First-principles data

According to r²SCAN, a (101) slab of tetragonal barium aluminum silicide (BaAl2Si2) [I4/mmm, No. 139] (4.0 Å film) has an electron affinity of 4.63 eV.
At the optB88-vdW level, a (010) slab of monoclinic zirconium titanium nitride (ZrTiN2) [C2/m, No. 12] (7.8 Å film) shows an average DOS within approximately ±0.2 eV of the Fermi level of 0.560 states/eV per atom.
According to vdW-DF3-opt1, Al on the In site (AlIn) in orthorhombic yttrium scandium indium nitride (Y2Sc3InN6) [Pmmm, No. 47] (1 in 4) has a calculated largest eigenvalue gap in the neighborhood of the Fermi level of 0.468 eV and a calculated electronic gap between occupied and empty levels of 0.468 eV.
At the HSE06 level, Sn2GeSi [Pm] shows an average DOS within approximately ±0.4 eV of the Fermi level of 0.043 states/eV per atom.
At the r²SCAN level, a (010) slab of orthorhombic plutonium cobalt carbide (PuCoC2) [Amm2, No. 38] (6.7 Å film) (remark: doubtful: it includes the strain energy of another functional's geometry) shows a surface energy per unit area of 2.32 J m-2.
At the r²SCAN+D3(BJ) level, Te on the I site (TeI) in rhombohedral LaFBrI [R3m, No. 160] (1 in 7) (remark: doubtful) shows a maximum local spin moment of 0.631 Bohr magnetons.
At the GGA-PBEsol level, Cl on the O site (ClO) (site 1 of 2) in rhombohedral zirconium oxide (Zr4O) [R-3, No. 148] (1 in 6) shows an average DOS within approximately ±0.4 eV of the Fermi level of 0.728 states/eV per atom.
At the HSE12 level, O substituting for H in a sheet of LuHCl (1 in 8) (remark: doubtful) shows an E_vac − E_F of 3.79 eV.
According to r²SCAN+rVV10, Co on the Cr site (Co_Cr) in tetragonal intermetallic VCr2Mn3 [P4/mmm, No. 123] (1 in 8) (remark: doubtful) has a degree of spin polarisation around E_F of 41.10 %, a total spin magnetic moment of the cell of 29.05 Bohr magnetons and a maximum local spin moment of 3.659 Bohr magnetons.
At the TASK level, the (100) surface of SrAu5Ga [I-4m2] (10.7 Å film) shows an average DOS within approximately ±0.2 eV of the Fermi level of 0.260 states/eV per atom.
At the HSE06 level, Zr substituting for Ti in TiMo2Al8 [Cm] (1 in 5) shows a substitution energy E_sub of 0.10 eV.
At the GGA-PBEsol level, a neutral Zr vacancy (VZr) (site 2 of 2) in hexagonal Zr4SnC2Sb [P-6m2, No. 187] (32-atom cell) shows an average DOS within approximately ±0.4 eV of the Fermi level of 0.417 states/eV per atom.